When monoclinic cadmium metastannate (CdSnO3) (space group No. 11) is calculated with r2SCAN, the static dielectric constant ε0 is 9.4.
We ran HSE06 on tetragonal Mg2PbSiSb4 (space group No. 82) (-1.6% biaxial strain in the (001) plane) and found that its calculated lowest direct bandgap is 0.819 eV, its elastic strain energy is 2.946 meV atom⁻¹ and its average in-plane stress (tensile positive) is -0.900 GPa.
When trigonal intermetallic Nb4Ru2Mo3 (space group No. 164) is calculated with PBEsol (remark: without LO-TO splitting), the highest-frequency Γ mode without LO–TO splitting is 232 cm⁻¹.
We ran WC on tetragonal intermetallic BaMg2Zn2 (space group No. 139) and found that its DOS near EF (about ±0.2 eV) is 0.777 states/eV per atom.
We ran r2SCAN on Ta3Au (space group P4/mmm) and found that its mass density is 17.26 g cm⁻³, its average nearest-neighbor distance is 2.838 Å, its lattice parameter a is 3.375 Å, its length of lattice vector c is 6.249 Å and its mean distance d_avg of the 14 nearest atoms from the Ta site is 3.035 Å.
When rhombohedral ordered CdS0.5Te0.5 (space group No. 166) (at 2 GPa) is calculated with r²SCAN+rVV10 (remark: without LO-TO splitting), the highest-frequency Γ mode without LO–TO splitting is 211 cm⁻¹.
We ran LDA on tetragonal K2TeCl4 (space group No. 139) and found that its formation energy from the elements is -1.51 eV per atom.
When rhombohedral Al5N2P3 (space group No. 160) is calculated with PBEsol, the V/N is 16.1 Å^3/atom.
When tetragonal AgZnAsO4 (space group No. 82) (+1.5% biaxial strain in the (001) plane) is calculated with MACE-MPA-0 (machine-learned potential), the elastic strain energy is 1.588 meV atom⁻¹ and the average in-plane stress (tensile positive) is 1.068 GPa.
When rhombohedral Ba3MgO4 (barium magnesium oxide) (space group No. 167) is calculated with MACE-MPA-0 (machine-learned potential), the compression modulus is 66 GPa.
When trigonal Mg2Ga2S2Se3 (space group No. 164) is calculated with PET-OMat-S+D3(BJ) (machine-learned potential), the C44 is 13.17 GPa and the VRH Poisson's ratio is 0.268.
We ran optB88-vdW on orthorhombic intermetallic Ni5Al3 (space group No. 65) (remark: without LO-TO splitting) and found that its highest-frequency Γ mode without LO–TO splitting is 395 cm⁻¹.
When tetragonal intermetallic Ni4PdPt3 (space group No. 139) is calculated with EAM (force field), the compression modulus is 209 GPa.
We ran HSE06 on trigonal intermetallic FePd2Al3 (space group No. 164) (remark: not the ground state; doubtful) and found that its formation energy from the elements is -0.75 eV per atom.
We ran MACE-MPA-0 (machine-learned potential) on Nb2CuGe (space group P4/mmm) and found that its G_VRH is 47.40 GPa, its isotropic Young's modulus in the Voigt–Reuss–Hill (VRH) scheme is 131.1 GPa, its C11 is 220.5 GPa, its C12 is 179.6 GPa, its C13 is 166.7 GPa and its C33 is 208.5 GPa.
When orthorhombic Hf3CN2 (space group No. 71) (on the lattice of Hf3BN2) is calculated with PBEsol (remark: without LO-TO splitting), the highest-frequency Γ mode without LO–TO splitting is 590 cm⁻¹.